Simulation summary

Within mBJ, Si incorporated on the Bi sublattice in KLi$_6$BiO$_6$ (No. 166) (1-in-4 replacement) is found to have a total spin magnetic moment of the cell of 1 μ_B and a maximum local spin moment of 0.171 μ_B. Within DFT-LDA, Ir incorporated on the Sr sublattice (10-fold site) in palmierite-type Sr$_3$V$_2$O$_8$ (1-in-6 replacement) is found to have a total spin magnetic moment of the cell of 3 μ_B. Pt incorporated on the Ag sublattice (10-fold site) in SrAgO$_2$ (No. 12) (1-in-6 replacement) was studied in r2SCAN meta-GGA, where its total spin magnetic moment of the cell equals 1 μ_B and its maximum local spin moment equals 0.478 μ_B. Lu incorporated on the Sr sublattice in Sr$_2$IrNiO$_6$ (No. 87) (1-in-8 replacement) was studied in r2SCAN+rVV10, where its total spin magnetic moment of the cell equals 19 μ_B and its maximum local spin moment equals 1.747 μ_B. Within r2SCAN+D3(BJ), a neutral Cs interstitial in Cs2SnCl4Br2 (I4/mmm) (36-atom cell) (remark: doubtful: the moment doesn't fit the electron count, so bands are partly filled on this k-mesh) is found to have a total spin magnetic moment of the cell of 0.745 μ_B and a maximum local spin moment of 0.101 μ_B. Within DFT (PBEsol), Bi substituting for Se in zinc-blende BeSe (F-43m) (1 in 27) (remark: doubtful) is found to have a total spin magnetic moment of the cell of 0.250 μ_B and a maximum local spin moment of 0.041 μ_B. Within DFT (PBEsol), Sn substituting for Hg in stannite Cu2HgSiTe4 (I-42m) (1 in 4) (remark: doubtful) is found to have a total spin magnetic moment of the cell of 0.327 μ_B and a maximum local spin moment of 0.045 μ_B. Cl substituting for O (site 1 of 2) in AcCd2BiO6 (R3) (1 in 18) was studied in MS0 (remark: doubtful: the moment doesn't fit the electron count, so bands are partly filled on this k-mesh), where its total spin magnetic moment of the cell equals 0.877 μ_B and its maximum local spin moment equals 0.181 μ_B. Within DFT (PBEsol), Sb incorporated on the Ni sublattice in LiNbO3-type NiTiO$_3$ (1-in-8 replacement) (remark: not the ground state) is found to have a total spin magnetic moment of the cell of 13 μ_B and a maximum local spin moment of 1.463 μ_B. Within DFT (PBEsol), Zn incorporated on the Ge sublattice in Ge$_2$N$_2$O (No. 8) (1-in-12 replacement) (remark: doubtful: it relaxed to a cell whose proportions differ from the given one's by over 8%) is found to have a total spin magnetic moment of the cell of 2 μ_B and a maximum local spin moment of 0.387 μ_B. A neutral In monovacancy in ZnInNO (No. 26) (32 atoms per supercell) was studied in r2SCAN+D3(BJ), where its total spin magnetic moment of the cell equals 2.952 μ_B and its maximum local spin moment equals 0.763 μ_B. Within DFT (PBEsol), S incorporated on the Br sublattice in H$_4$CoO$_2$Br$_2$ (No. 12) (1-in-6 replacement) is found to have a total spin magnetic moment of the cell of 6 μ_B and a maximum local spin moment of 2.419 μ_B. Within vdW-DF, H incorporated on the O sublattice (next to 3 Nb) in zeta-Nb$_2$O$_5$ (1-in-20 replacement) is found to have a total spin magnetic moment of the cell of 1 μ_B and a maximum local spin moment of 0.533 μ_B. A neutral Mg monovacancy in LiMgFeO$_3$ (No. 5) (36 atoms per supercell) was studied in mBEEF, where its total spin magnetic moment of the cell equals 2 μ_B and its maximum local spin moment equals 4.053 μ_B. Cu incorporated on the Ca sublattice (site 3 of 3) in breyite (CaSiO$_3$) (No. 2) (1-in-6 replacement) was studied in DFT (PBEsol), where its total spin magnetic moment of the cell equals 1 μ_B and its maximum local spin moment equals 0.591 μ_B. Within DFT-LDA, Cu incorporated on the Zn sublattice in ordered Rb$_2$Cd$_{0.5}$Zn$_{0.5}$Sn (No. 12) (1-in-4 replacement) (remark: doubtful: the moment doesn't fit the electron count, so bands are partly filled on this k-mesh) is found to have a total spin magnetic moment of the cell of 0.750 μ_B and a maximum local spin moment of 0.253 μ_B. Bi incorporated on the Cd sublattice in RbCdZrF$_7$ (No. 63) (1-in-4 replacement) was studied in r2SCAN+D3(BJ)-ATM, where its total spin magnetic moment of the cell equals 1 μ_B and its maximum local spin moment equals 0.233 μ_B. Within WC, a neutral Cl vacancy in RbLi2YCl6 (R-3) (40-atom cell) is found to have a total spin magnetic moment of the cell of 1 μ_B and a maximum local spin moment of 0.498 μ_B. A neutral B monovacancy (site 2 of 2) in NpB$_6$ (No. 123) (28 atoms per supercell) was studied in DFT (PBEsol) (remark: doubtful), where its total spin magnetic moment of the cell equals 0.469 μ_B and its maximum local spin moment equals 3.419 μ_B. A neutral Cs monovacancy (next to 6 Bi, 2 Cs and 6 Rb) in Cs$_3$Rb$_2$AuBi$_2$ (No. 166) (32 atoms per supercell) was studied in DFT (PBEsol) (remark: doubtful: the moment doesn't fit the electron count, so bands are partly filled on this k-mesh), where its total spin magnetic moment of the cell equals 0.727 μ_B and its maximum local spin moment equals 0.041 μ_B. A neutral O interstitial in ScCu2InO4 (R-3m) (32-atom cell) was studied in LAK (remark: doubtful), where its total spin magnetic moment of the cell equals 2 μ_B. Within DFT (PBEsol), Si incorporated on the S sublattice (site 1 of 3) in 6H-ZnS (1-in-24 replacement) (remark: doubtful: the moment doesn't fit the electron count, so bands are partly filled on this k-mesh) is found to have a total spin magnetic moment of the cell of 0.625 μ_B and a maximum local spin moment of 0.148 μ_B. Within r2SCAN meta-GGA, Ir incorporated on the Co sublattice in MgLa$_2$CoO$_6$ (No. 148) (1-in-4 replacement) is found to have a total spin magnetic moment of the cell of 4 μ_B and a maximum local spin moment of 1.038 μ_B. Within SCAN+rVV10, Sn incorporated on the P sublattice (site 4 of 5) in In$_4$Al$_2$NP$_5$ (No. 6) (1-in-10 replacement) (remark: doubtful: the moment doesn't fit the electron count, so bands are partly filled on this k-mesh) is found to have a total spin magnetic moment of the cell of 0.555 μ_B and a maximum local spin moment of 0.129 μ_B.